DFT results

amorphous In-Ga-Zn oxide (In:Ga:Zn = 1:3:6), O atom (bonded to 1 In, 1 Ga and 2 Zn; to 1 In, 1 Ga and 1 Zn without the defect; 3.15 Å from the defect) at an O vacancy (charge 0; the missing O was bonded to 1 In, 1 Ga and 2 Zn; nearest metals Ga at 1.7 Å, Zn at 1.7 Å, Zn at 1.9 Å, In at 2.8 Å and Ga at 3.5 Å)
functional: LAK on r2SCAN geometries
remark: such values missed their lab check; a learned potential made the glass
quadrupole coupling C_Q of ¹⁷O: 3.29 MHz

amorphous In-Ga-O with In:Ga = 3:1, O atom (bonded to 3 In; 2.68 Å from the defect) at an O vacancy (charge 0; the missing O was bonded to 3 In and 1 Ga; nearest metals Ga at 1.6 Å, In at 1.9 Å, In at 2.4 Å, In at 2.5 Å and In at 3.7 Å)
functional: r²SCAN
remark: such values missed their lab check; a learned potential made the glass
quadrupole coupling C_Q of ¹⁷O: 3.31 MHz
field-gradient asymmetry η: 0.84

antipolar orthorhombic (Pbca) Hf0.5Zr0.5O2 with Y on 3.12% of the cation sites, Ga on 3.12% of the cation sites and compensating vacancies on 1.56% of the O sites, stress-free, one quasi-random Hf15Zr15YGaO63 cell
functional: GGA-PBEsol
remark: not checked against measurements
shortest edge of the pseudocubic cell: 5.013 Å
middle edge of the pseudocubic cell: 5.071 Å
longest edge of the pseudocubic cell: 5.228 Å

substrate-free Hf0.5Zr0.5O2 film 6 cation layers thick, cut parallel to the (-111) plane of the monoclinic P21/c crystal, Hf and Zr in alternate planes, bare, doped with 1 La for Hf and 1 interstitial H per 44 Å² cell, dopants in the second cation layer
functional: r2SCAN+rVV10
remark: not checked against measurements; the k-mesh can miss a band edge
ionisation energy (face near the dopants): 7.08 eV
ionisation energy (far face): 6.51 eV
electron affinity (face near the dopants): 3.45 eV
electron affinity (far face): 2.88 eV
computed band gap (counting any surface states): 3.63 eV

fluorine substituting for oxygen in amorphous indium gallium zinc oxide (In:Ga:Zn = 2:2:1), O site, first coordination shell in the undefected structure: 2 Ga (1.87, 1.90 Å) + 1 In (2.33 Å)
functional: r²SCAN
remark: a learned potential made the glass; not checked against measurements; one site in one model; in a larger cell the conduction band may take its electrons
transition level below conduction band (+1/-1): -1.23 eV

gas-phase dissociative ionization e⁻ + SbHMe2 → SbHMe + CH3⁺ + 2 e⁻
functional: ωB97M-V//ωB97X-D3(BJ)
remark: not checked against measurements
thermochemical threshold energy at 0 K: 12.19 eV

cementite-type PPd3, r2SCAN-relaxed structure, c < a < b
functional: LAK
ballistic conductance per area (across the (001) plane): 0.439 ×10¹⁵ S/m²
ballistic conductance per area (across the (100) plane): 0.435 ×10¹⁵ S/m²
ballistic conductance per area (across the (010) plane): 0.376 ×10¹⁵ S/m²
ballistic conductance per area (across the (110) plane): 0.433 ×10¹⁵ S/m²
ballistic conductance per area (across the (101) plane): 0.427 ×10¹⁵ S/m²
ballistic conductance per area (across the (011) plane): 0.418 ×10¹⁵ S/m²

zinc-blende GaP in F-43m, Mo on Ga's site, charge +1, 2 unpaired electrons, no free-carrier scattering, 1e20 defects/cm³
functional: r2SCAN + T-matrix and Boltzmann transport
remark: this method missed its lab check on dopants that give free carriers; the defect's scattering is probably a little low; leaves out scattering by the defect's spin or reorientation
lattice thermal conductivity at 200 K: 94.0 W/(m K)
lattice thermal conductivity at 400 K: 49.6 W/(m K)
lattice thermal conductivity at 600 K: 33.3 W/(m K)

Pca2₁ ZrO2 with 9.38% Zn on cation sites, compensated by vacancies on 4.69% of O sites, stress-free, one Zr29Zn3O61 SQS, monodomain, 1 = long axis, 3 = polarization direction with fluorite as the nonpolar reference
functional: GGA-PBEsol
remark: not checked against measurements
piezoelectric constant d33: -1.4 pm/V
piezoelectric constant d31: -0.5 pm/V
piezoelectric constant d32: -3.1 pm/V
piezoelectric constant d15: -2.2 pm/V
piezoelectric constant d24: 10.5 pm/V
piezoelectric constant d33,f of a clamped film (along c): -2.76 pm/V

5-atom cluster of gold on an α-cristobalite SiO2(101) slab terminated with 4.9 single silanols nm⁻², most stable configuration found, no reaction with the surface
functional: GGA-PBEsol
remark: the same calculation in r2SCAN+rVV10 missed its lab check
binding energy per atom against isolated adatoms (positive if bound): 1.70 eV
energy per atom relative to the bulk metal: 1.58 eV
binding energy per atom against free atoms (positive if bound): 2.15 eV
energy to split into adsorbed clusters of 3 and 2 atoms: 1.56 eV

gaseous SnCl3(NiPr2), name: trichloro(diisopropylamido)tin
functional: binary-encounter-Bethe (BEB) theory on Hartree-Fock orbitals with an ωB97M-V threshold
remark: not checked against measurements
peak total electron-impact ionization cross section: 29.2 Å²
electron energy at the peak of the ionization cross section: 74 eV

copper in #225, substitutional Be
functional: PBEsol + defect scattering theory
residual resistivity in the dilute limit: 0.563 μΩ cm per at.%